Computed values

- (11-20) rhombohedral Al<sub>5</sub>PAsSb<sub>3</sub> surface (R3m), 8.4 Å film: TPSS electron affinity (EA) 4.16 eV
- (110) monoclinic In<sub>2</sub>MnZr<sub>2</sub>Se<sub>6</sub> surface (C2/m), 10.9 Å film: HSE06 electron affinity (EA) 4.14 eV
- monoclinic Zn<sub>3</sub>SeTe<sub>2</sub> (Cc): PBEsol incompressibility 55 GPa
- La<sub>2</sub>Zr<sub>2</sub>O<sub>7</sub> pyrochlore, Zr-site Ca (Ca<sub>Zr</sub>), 1 in 8: DD-r2SCANH theoretical maximum gap around the Fermi energy 4.777 eV, theoretical E<sub>LUMO</sub> − E<sub>HOMO</sub> 0.000 eV, total magnetic moment per cell 2 μ_B, max. atomic spin moment m<sub>s</sub> 0.251 μ_B
- MgLa2SiO6 (I4/m): PBEsol+D3(BJ) theoretical E<sub>gap</sub> 3.43 eV
- orthorhombic InGa<sub>2</sub>P<sub>3</sub> (Pmn2<sub>1</sub>), neutral In-on-Ga antisite defect (In<sub>Ga</sub>) (site 2 of 2), 24-atom cell: r²SCAN theoretical maximum gap around the Fermi energy 1.577 eV, theoretical E<sub>LUMO</sub> − E<sub>HOMO</sub> 1.577 eV
- (10-10) hexagonal Ba<sub>2</sub>Al surface (P-62m), 7.6 Å film: HSE06 DOS within ~0.2 eV of E<sub>F</sub> 1.236 states/eV per atom
- tetragonal ZrTi<sub>2</sub>Pt<sub>9</sub> (P4/mmm), Ti-site Hf (Hf<sub>Ti</sub>), 1 in 4: PBEsol substitutional energy -0.81 eV
- Li4Si2TeSe4S (Cm): AK13 theoretical E<sub>gap</sub> 2.91 eV
- Mn<sub>2</sub>AlSi, thin film exposing the (100) face, about 8 Å thick (on the ordered crystal's own axes), with In for the outermost Al: LDA DOS within ~0.2 eV of E<sub>F</sub> 0.819 states/eV per atom, degree of spin polarisation around E<sub>F</sub> -10.44 %, max. atomic spin moment m<sub>s</sub> 2.438 μ_B
- (10-11) trigonal SrSn<sub>2</sub>Ge<sub>2</sub> surface (P-3m1), 10.6 Å film: MS0 (remark: doubtful) DOS within ~0.2 eV of E<sub>F</sub> 0.378 states/eV per atom
- Fe7Co2 (P-3m1): PBEsol polycrystalline shear modulus in the Voigt-Reuss-Hill approximation 107.2 GPa, VRH Young's modulus 275.4 GPa, c<sub>11</sub> 381.5 GPa, c<sub>12</sub> 145.4 GPa, c<sub>13</sub> 118.4 GPa, c<sub>33</sub> 383.6 GPa
- MgScCu2 (P63/mmc), (10-10) surface, 3.8 Å film: MS-B86bl (remark: doubtful: it includes the strain energy of another functional's geometry) specific surface energy 1.59 J/m²
- Nb2Cu (I4/mcm), (101) surface, 9.5 Å film: PBEsol workfunction 4.23 eV
- CuInSn2 (P4/mmm), neutral In vacancy, 32-atom cell: r²SCAN DOS within ~0.4 eV of E<sub>F</sub> 0.380 states/eV per atom
- orthorhombic Cu<sub>2</sub>Pt<sub>3</sub>Ag<sub>4</sub> (Imm2): PBEsol DOS within ~0.4 eV of E<sub>F</sub> 0.479 states/eV per atom, enthalpy of mixing ΔH<sub>mix</sub> from the I4/mmm end members Pt<sub>5</sub>Ag<sub>4</sub> and Cu<sub>5</sub>Ag<sub>4</sub> -27.85 meV/atom
- tetragonal SrRhSn (P4/nmm): r2SCAN+SOC DOS within ~0.2 eV of E<sub>F</sub> 0.745 states/eV per atom
- rhombohedral AuGaS<sub>2</sub> (R-3m), S-site Br (Br<sub>S</sub>), 25% Br: r²SCAN theoretical maximum gap around the Fermi energy 0.358 eV, theoretical E<sub>LUMO</sub> − E<sub>HOMO</sub> 0.000 eV
- (010) orthorhombic PtNi<sub>4</sub>CuAl<sub>4</sub> surface (Amm2), 7.6 Å film: HSE06 DOS within ~0.2 eV of E<sub>F</sub> 0.377 states/eV per atom
- hexagonal Nb<sub>2</sub>AuC (P6<sub>3</sub>/mmc), C-site B (B<sub>C</sub>), 1 in 8: LDA DOS within ~0.4 eV of E<sub>F</sub> 0.580 states/eV per atom
- corundum-type Ti<sub>2</sub>O<sub>3</sub> (R-3c), Ti-site Hf (Hf<sub>Ti</sub>), 1 in 16: PET-OMAD-S (machine-learned potential) substitutional energy -0.15 eV
- orthorhombic WMo<sub>3</sub>S<sub>2</sub>Te<sub>6</sub> (Pmm2): HSE06 theoretical maximum gap around the Fermi energy 0.938 eV, theoretical E<sub>LUMO</sub> − E<sub>HOMO</sub> 0.938 eV
- MoTe<sub>2</sub>, Mo-site Al (Al<sub>Mo</sub>) in a sheet, 25% Al: LAK (remark: doubtful: the cell isn't fully relaxed) theoretical E<sub>LUMO</sub> − E<sub>HOMO</sub> 0.000 eV
- tetragonal HfFeNiSi<sub>2</sub> (I-4m2): PBEsol DOS within ~0.2 eV of E<sub>F</sub> 0.576 states/eV per atom, polycrystalline shear modulus in the Voigt-Reuss-Hill approximation 105.3 GPa, VRH Young's modulus 268.6 GPa, c<sub>11</sub> 304.4 GPa, c<sub>12</sub> 140.3 GPa, c<sub>13</sub> 141.2 GPa